First-principles data

Formula, Symmetry, System, Functional, Result
PtRh2YB, No. 123, -, AM05, cell volume per atom 14.6 Å³/atom
Al4PdNiRu4, No. 38, -, PET-OMat-S (machine-learned potential), highest Γ-point phonon frequency of the simulation cell 351.4 cm-1
vacancy-ordered double perovskite TiCs2Br6, -, -, DD-r²SCANH, calculated lowest direct bandgap 4.012 eV
VZrHf2N4, No. 156, on the lattice of Hf2ZrTaN4, mBEEF, DOS near EF (about ±0.2 eV) 0.474 states/eV per atom
MgMn2P2, P-3m1, -, HSE06 hybrid DFT, DOS near EF (about ±0.2 eV) 0.043 states/eV per atom; spin polarization near the Fermi level 5.24 %; largest single-site spin moment (m_max) 4.494 μB
Pb3Pt2Se2Te3, No. 160, -, r²SCAN+rVV10, formation energy per atom -0.34 eV atom⁻¹
AlInZn3S6, No. 146, -, DFT (PBEsol), formation energy per atom -0.81 eV atom⁻¹
RbCdSbBr3Cl3, P1, -, BLYP, cell volume per atom 39.5 Å³/atom